{"compound": "TiO₂ (anatase)", "method": "SevenNet-0+D3(BJ) (machine-learned potential)", "E_form [eV per atom]": -3.1, "lab value": "formation enthalpy -939.7 kJ/mol (anatase, 298 K)"}
{"compound": "BeZnSeTe", "space_group": "#156", "method": "LDA+SOC", "calculated band-gap energy [eV]": 0.8}
{"compound": "Pt3NiGe2Si2", "space_group": "Pm", "method": "DFT (PBEsol)", "E_form [eV per atom]": -0.6}
{"compound": "Pb₃SSe₂", "space_group": "#12", "method": "HSEsol", "calculated direct gap Eg,dir [eV]": 0.723}